Calculated properties

Crystal & Space group & Case & Theory & Remark & Result \\
\hline
monoclinic Al$_5$Mo & C2/c, no. 15 & Re atom occupying a Mo lattice site, 1 in 6 & HSEsol & - & density of states N(E) averaged over approximately E$_F$ ± 0.4 eV 0.244 states/eV per atom \\
monoclinic GaAlCuAgSe$_4$ & Pm, no. 6 & - & B1WC & - & AgCuAl$_2$Se$_4$–AgCuGa$_2$Se$_4$ mixing energy (Amm2 endmembers as reference) 0.621 meV/atom \\
rhombohedral NiPtHf$_2$Si$_2$ & R3m, no. 160 & - & DFT-PBEsol & - & enthalpy of formation -0.91 eV per atom \\
trigonal ordered Ga$_{0.5}$Al$_{0.5}$As & P-3m1, no. 164 & (11-20) surface, 7.5 Å film & DFT (LDA) & doubtful: it includes the strain energy of another functional's geometry & surface formation energy 0.61 J/m^2 \\
rhombohedral ordered ZnSe$_{0.5}$Te$_{0.375}$S$_{0.125}$ & R3m, no. 160 & - & DFT-r2SCAN & - & hole conductivity effective mass (directional harmonic mean) 0.270 m_0; Zn$_2$SeTe–Zn$_2$SeS mixing energy (R3m endmembers as reference) 13.07 meV/atom \\
CdZn7S7Se & Pm & neutral H interstitial, 32-atom cell, from the pure elements & r²SCAN+D3(BJ)-ATM & - & E$_f$ 2.46 eV \\
orthorhombic ordered PbSe$_{0.8}$Te$_{0.2}$ & Immm, no. 71 & - & PET-OMat-S (machine-learned potential) & without LO-TO splitting & maximum zone-center phonon frequency (no LO-TO splitting) 136 cm-1 \\
cubic Ir$_6$ScYB & F-43m, no. 216 & - & DFT-r2SCAN & - & speed of sound (shear waves, polycrystal) 2.868 km s⁻¹; Debye temperature from elastic wave velocities 387.2 K \\
BaCuBiTe3 & P-1 & neutral Bi vacancy, 36-atom cell & DFT-HSE06 & doubtful & cell spin magnetic moment 0.000 Bohr magnetons; largest local spin magnetic moment μ$_{spin}$ 0.121 Bohr magnetons \\
Y3PdIn5 & P31m & neutral Y vacancy, 27-atom cell, from the pure elements & DFT-HSE06 & doubtful: it includes the strain energy of another functional's geometry & E$_f$ 3.23 eV \\
Y2Sc3InN6 & P4mm & Cd substituting for In, 1 in 4 & DFT-HSE06 & - & theoretical width of the largest electronic gap close to E$_F$ 1.113 eV; theoretical HOMO-LUMO energy gap ΔE$_{HL}$ 0.000 eV \\
tetragonal Pt$_8$Sc$_2$As & P4/mmm, no. 123 & Ge atom occupying an As lattice site, 1 in 4 & DFT-PBEsol & - & energy of substitution -0.41 eV \\